First-principles data

At the transition-state theory on RPBE//r2SCAN+rVV10 level, the reaction PH2* + H* → PH* + H2(g) (elimination from an adsorbed fragment; the group's H leaves with the other site's H, and its P atom bonds to that site) at the two atoms of one dimer (Si-PH2 and Si-H) on otherwise H-saturated Si(001)(2×1) (2.36 nm² cell) (remark: not checked against measurements; a spin crossing wasn't calculated) shows a log k (base 10, s⁻¹), 400 °C of -2.5, a log k (base 10, s⁻¹), 600 °C of 1.4, a log k (base 10, s⁻¹), 800 °C of 3.8 and a log k (base 10, s⁻¹), 1000 °C of 5.5.
According to transition-state theory on ωB97M-V//r2SCAN+rVV10 with a CCSD(T) cluster correction, the reaction O-H* + Si2Cl6 → O-Si(SiCl3)Cl2* + HCl (first ligand exchange; SiCl3 = trichlorosilyl) on low-cristobalite SiO₂(101) with 4.9 single silanol groups per square nanometre (1.63 nm² cell) (remark: r2SCAN+rVV10 missed its lab check on barriers) has a log10(k/s⁻¹) from the adsorbed state at 300 °C of 4.5 and a log10(k/s⁻¹) from the adsorbed state at 400 °C of 5.6.
At the transition-state theory on rev-vdW-DF2//r2SCAN+rVV10 level, the reaction H* + H* → H2(g) (recombinative desorption) at neighbouring atoms of two dimers in one row (Ge-H and Ge-H) on otherwise clean Si(001)-2×1, with its top layer of Ge (2.36 nm² cell) (remark: r2SCAN+rVV10 missed its lab check on barriers; a state with two lone dangling bonds may have a lower, spin-polarized form) shows a log10(k/s⁻¹) from the start of the reaction path at 400 °C of 4.3, a log10(k/s⁻¹) from the start of the reaction path at 600 °C of 6.4, a log10(k/s⁻¹) from the start of the reaction path at 800 °C of 7.7 and a log10(k/s⁻¹) from the start of the reaction path at 1000 °C of 8.6.